DFT results

1. Zr5Sn3Si (P63/mcm), (10-10) face: r2SCAN adsorption energy of whole CH4 in r2SCAN -0.11 eV
2. HfV2O6 (Pbcn): HSE06 calculated least direct gap 2.21 eV, density 6.84 g/cm³, energy above competing phases 30 meV/atom
3. RbBSe3 (P21/c): r2SCAN shear modulus 10 GPa, Young's modulus 24 GPa
4. Sr3MnN3 (P63/m), (20-21) face: r2SCAN surface energy 0.80 J/m²
5. Mn4Si7 (P-4c2), interstitial He: r2SCAN binding energy of one added He atom -3.88 eV, volume that one added He atom takes up 8.7 Å³, change of the cell's net moment with one He atom added 0.00 μB
6. BaAu2Zn3 (C2/m): r2SCAN density 9.25 g/cm³, energy above competing phases 47 meV/atom, cohesive energy 2.64 eV/atom, states at Fermi level 0.33 per eV per atom
7. CuScSnS3 (Cmc21): r2SCAN+rVV10 magnetic moment 0.00 μB per atom
8. Th4Pd15Zn (P4/mmm), (115) face: PET-MAD adsorption energy of whole H2 by a learned potential, which relaxed the structures -0.25 eV
9. Sr2NiRh2 (Cmce): r2SCAN (remark: the magnetic order is undecided) magnetic moment 0.00 μB per atom
10. Nd(OH)2Br (P21/m): r2SCAN formation energy -2.17 eV per atom
11. Sc6Zr2O (P-3m1): r2SCAN shear modulus 41 GPa, Young's modulus 105 GPa
12. TaBe (Cmcm), (130) face: PBEsol surface energy 3.00 J/m²